DFT (r2SCAN) predicts that tetragonal TiAg₂Sb in P4/mmm, tetragonal (on the lattice of TiCu2Sb) has a mean distance to the nearest neighbour of 2.760 Å and a mean distance from the Ag site to its 12 nearest neighbours of 2.788 Å. DFT (r2SCAN) gives orthorhombic Ti₂TaAu in Ama2, orthorhombic (on the lattice of Ti2VAu) a mean distance to the nearest neighbour of 2.563 Å and a mean distance from the Ta site to its 14 nearest neighbours of 2.906 Å.